DFT results

SnHgCu₂SSe₃ (Amm2)
functional: vdW-DF2
DOS within ~0.4 eV of E_F: 0.518 states/eV per atom
energy difference ΔE with respect to the Cm ordered configuration: 38.53 meV per atom

Ti₆ZrC₂N₅ (Cm), uniaxial strain ε = -1% along [010]
functional: DFT-LDA
DOS within ~0.4 eV of E_F: 0.341 states/eV per atom

Cr3Mo3Si2 (R-3), +2% uniaxial strain along [1-100]
functional: GGA-PBEsol
DOS within ~0.4 eV of E_F: 0.629 states/eV per atom
strain energy: 5.340 meV per atom
tension-positive uniaxial stress: 6.600 GPa

ZrUCsTe₅ (Pmma), shear strain of +1.5% between the [001] and [010] directions
functional: PBEsol+D3(BJ)-ATM
DOS within ~0.4 eV of E_F: 0.884 states/eV per atom
DOS spin polarization near E_F: 69.16 %
maximum atom-resolved spin moment: 1.784 μ_B

Cr₄V₂C₃N₃ (P3m1)
functional: GGA-PBEsol
DOS within ~0.4 eV of E_F: 0.397 states/eV per atom
Voigt–Reuss–Hill shear modulus: 252.3 GPa
modulus of elasticity (Hill average): 615.0 GPa
elastic constant C11: 639.3 GPa
elastic constant C12: 211.3 GPa
elastic constant C13: 178.7 GPa

Ti5Al11 (P4mm), +3.6% uniaxial strain along [110], other dimensions held
functional: BEEF-vdW
DOS within ~0.4 eV of E_F: 0.506 states/eV per atom
strain energy: 12.75 meV per atom
tension-positive uniaxial stress: 7.072 GPa

LuGeTe₄ (Cmc2₁), 1.5 GPa
functional: rev-vdW-DF2
DOS within ~0.4 eV of E_F: 0.423 states/eV per atom

PdPtCo₃ (R3m), ferromagnetic (11-20) planes stacked antiferromagnetically
functional: r²SCAN+rVV10
DOS within ~0.4 eV of E_F: 0.953 states/eV per atom
maximum atom-resolved spin moment: 2.011 μ_B

Mn₂NbZr (I4₁/amd), ferromagnetic (110) planes stacked antiferromagnetically
functional: r²SCAN
DOS within ~0.4 eV of E_F: 0.814 states/eV per atom
maximum atom-resolved spin moment: 0.000 μ_B

Sn₂MoHfSe₈ (C2/m), biaxially strained by -2.25% in the (010) plane
functional: r²SCAN-L
DOS within ~0.4 eV of E_F: 0.497 states/eV per atom
maximum atom-resolved spin moment: 0.020 μ_B

MoTiW₂Te₈ (P3m1), uniaxial strain ε = +1.6% along [1-100]
functional: mBEEF
DOS within ~0.4 eV of E_F: 0.243 states/eV per atom

Sn₃Sb₂Se₆ (P-31m)
functional: rMGGAC
remark: doubtful: the run may have ended in a false, metastable or unconverged electronic or spin state
DOS within ~0.4 eV of E_F: 0.128 states/eV per atom

BaTa4O6 (P4/mmm)
functional: DFT-LDA
DOS within ~0.4 eV of E_F: 0.215 states/eV per atom

Hf4NbCrN6 (Amm2)
functional: r²SCAN
DOS within ~0.4 eV of E_F: 0.291 states/eV per atom
Voigt–Reuss–Hill shear modulus: 140.7 GPa
modulus of elasticity (Hill average): 356.6 GPa
ν_VRH: 0.267
polycrystalline longitudinal sound velocity: 6.184 km s⁻¹
transverse elastic wave velocity in the polycrystal: 3.485 km s⁻¹

VFe4AlSi2 (R3m), -2.4% uniaxial strain along [0001]
functional: GGA-PBEsol
DOS within ~0.4 eV of E_F: 0.504 states/eV per atom
strain energy: 7.702 meV per atom
tension-positive uniaxial stress: -9.843 GPa

AuUSb₂ (P4/nmm), biaxially strained by +3% in the (001) plane
functional: rVV10
DOS within ~0.4 eV of E_F: 1.377 states/eV per atom
maximum atom-resolved spin moment: 2.283 μ_B